First-principles data

When Fe interstitial migration in 4H-carborundum (space group P63mc) (path: the lowest for long-range travel within one plane, charge +2) is calculated with HSE06 (remark: a change of spin could lower the barrier; a rival form or path lies close; the supercell may bias an open shell's anisotropy; not checked against measurements), the slope of the migration barrier with tensile biaxial strain in the (001) plane is -160 meV/%, the slope of the migration barrier with tensile strain under uniaxial stress along [100] (minimum over orientations) is -131 meV/% and the slope of the migration barrier with tensile strain under uniaxial stress along [100] (maximum over orientations) is 10 meV/%.